{"formula": "Hf2ZrTaSe8", "case": "sheet, -0.5% uniaxial strain in its plane, at right angles to a shortest lattice vector", "xc": "WC", "work function φ [eV]": 5.15}
{"formula": "niobium diselenide", "case": "isolated sheet", "xc": "r²SCAN+rVV10", "work function φ [eV]": 5.73}
{"formula": "TiPBr", "case": "isolated sheet, uniaxially strained in-plane by +3%, normal to a shortest lattice vector", "xc": "optB88-vdW", "work function φ [eV]": 5.49}
{"formula": "HfSnSe4", "case": "sheet, +1% biaxial strain in its plane", "xc": "DFT-r2SCAN", "work function φ [eV]": 6.16}
{"formula": "zirconium ditelluride", "case": "isolated sheet, ε_biax = +1.5% in plane", "xc": "DFT-PBEsol", "work function φ [eV]": 4.94}
{"formula": "LiVI4", "case": "isolated sheet", "xc": "DFT (LDA)", "remark": "not the ground state", "work function φ [eV]": 5.46}
{"formula": "TiSSe", "case": "isolated sheet", "xc": "DFT-PBEsol", "work function φ [eV]": 5.49}
{"formula": "Sn4S5Te2Se", "case": "sheet, +1% biaxial strain in its plane", "xc": "DFT (LDA)", "remark": "doubtful", "work function φ [eV]": 5.24}
{"formula": "HfSnSSe3", "case": "isolated sheet", "xc": "DFT-PBE", "remark": "doubtful", "work function φ [eV]": 5.93}
{"formula": "TaInPCl", "case": "isolated sheet", "xc": "HSE03", "remark": "doubtful: the step to a band edge, which was taken from another method's bands, may not hold here", "work function φ [eV]": 4.30}
{"formula": "tantalum diselenide", "case": "isolated sheet", "xc": "DFT-PBE", "work function φ [eV]": 5.39}
{"formula": "NbWS2Se2", "case": "isolated sheet", "xc": "DFT-PBE", "remark": "doubtful", "work function φ [eV]": 5.38}
{"formula": "NbW3S8", "case": "isolated sheet, uniaxially strained by +1.2% along a shortest lattice vector", "xc": "DFT-r2SCAN", "work function φ [eV]": 5.91}
{"formula": "TiSTe", "case": "isolated sheet, ε_biax = +2% in plane", "xc": "DFT-PBEsol", "work function φ [eV]": 5.02}
{"formula": "TiSnS3Se", "case": "isolated sheet", "xc": "DFT-PBE", "remark": "doubtful", "work function φ [eV]": 6.06}
{"formula": "Sc2C2IBr", "case": "isolated sheet, constrained to the Y2C2IBr lattice", "xc": "DFT-PBEsol", "remark": "doubtful", "work function φ [eV]": 4.97}
{"formula": "Ta3SnSe8", "case": "sheet", "xc": "DFT-PBEsol", "work function φ [eV]": 4.97}
{"formula": "VSnS4", "case": "sheet", "xc": "DFT-PBE", "work function φ [eV]": 6.01}
{"formula": "ordered ReS1.5Se0.5", "case": "isolated sheet", "xc": "MS2", "remark": "doubtful", "work function φ [eV]": 4.39}
{"formula": "HfSnSe2S2", "case": "isolated sheet", "xc": "RPBE", "remark": "doubtful", "work function φ [eV]": 6.05}
{"formula": "Fe2AsCl", "case": "sheet, +1.6% uniaxial strain along a shortest lattice vector", "xc": "DFT-PBEsol", "remark": "doubtful", "work function φ [eV]": 5.25}
{"formula": "TiZrSe2Te2", "case": "sheet, on the lattice of HfZrSe2Te2", "xc": "DFT (LDA)", "remark": "doubtful", "work function φ [eV]": 5.13}
{"formula": "CaCuCl4", "case": "isolated sheet", "xc": "PBE+D3(BJ)", "work function φ [eV]": 6.77}
{"formula": "ZrSnS2Se2", "case": "isolated sheet", "xc": "RPBE", "remark": "doubtful", "work function φ [eV]": 5.81}